DFT results

r²SCAN+rVV10 gives a neutral Se vacancy in telluronevskite (Bi3TeSe2) (P-3m1) (Se-rich) a ΔE_f of 2.1 eV.
PBEsol gives a neutral N vacancy in wurtzite AlN (P63mc) (N-rich) a ΔE_f of 6.1 eV.
r2SCAN gives a neutral nickel-site vacancy (VNi) in Mo-Ni compound MoNi3 (Pmmn) (Ni-rich limit) a ΔE_f of 1.7 eV.
r²SCAN+rVV10 gives a neutral selenium-site vacancy (VSe) in Zn3Al2Se6 (zinc aluminum selenide) (R3) (Se-rich limit) a ΔE_f of 2.7 eV.
r2SCAN predicts that a neutral oxygen-site vacancy (VO) in Sr3LaMn2O8 (strontium lanthanum manganese oxide) (Amm2) (O-rich limit) has a ΔE_f of 4.0 eV.
r2SCAN gives a neutral O vacancy in CaMgTi2O6 (R3) (O-rich) a ΔE_f of 6.0 eV.
r2SCAN gives a neutral C vacancy in ThZrC2 (R-3m) (C-rich) a ΔE_f of 0.0 eV.
r2SCAN predicts that a neutral nickel-site vacancy (VNi) in NbNiSi (niobium nickel silicide) (Pnma) (Ni-rich limit) has a ΔE_f of 1.9 eV.
r2SCAN gives a neutral nitrogen-site vacancy (VN) in Ga2Ti5N3 (gallium titanium nitride) (R-3m) (N-rich limit) a ΔE_f of 3.6 eV.
r2SCAN predicts that a neutral gold-site vacancy (VAu) in Au-Cd-In compound Au2CdIn2 (P63/mmc) (Au-rich limit) has a ΔE_f of 1.1 eV.
r²SCAN+rVV10 predicts that a neutral boron-site vacancy (VB) in calcite-type InBO3 (B-rich limit) has a ΔE_f of 10.4 eV.
r2SCAN predicts that a neutral zinc-site vacancy (VZn) in Tb-Pt-Zn compound Tb4Pt3Zn (Pmm2) (Zn-rich limit) has a ΔE_f of 1.1 eV.